orthorhombic Bi2WO6 (bismuth tungsten oxide) in No. 41 (-1.5% uniaxial strain along [010]) was studied in r2SCAN, where its average lateral strain equals 0.342 %.
Within HSE06, Mg2STe in P3m1 (-3% uniaxial strain along [0001]) is found to have an average lateral strain of 0.953 %.
Cu2InAlS4 in I-42m (-3% uniaxial strain along [001]) was studied in HSE06, where its average lateral strain equals 1.088 %.
tetragonal InPS4 in No. 82 (+1.5% uniaxial strain along [001]) was studied in r2SCAN, where its average lateral strain equals -0.712 %.
Within r2SCAN, tetragonal intermetallic Pt2AgAu5 in No. 139 (-2% uniaxial strain along [110]) is found to have an average lateral strain of 0.932 %.
rhombohedral Al2GaB2Sb5 in No. 160 (-1% uniaxial strain along [0001]) was studied in r2SCAN, where its average lateral strain equals 0.221 %.
In4P3As in P3m1 (+2.4% uniaxial strain along [0001]) was studied in HSE06, where its average lateral strain equals -0.491 %.
hexagonal intermetallic SrPd2In in No. 194 (+1% uniaxial strain along [11-20]) was studied in r2SCAN, where its average lateral strain equals -0.347 %.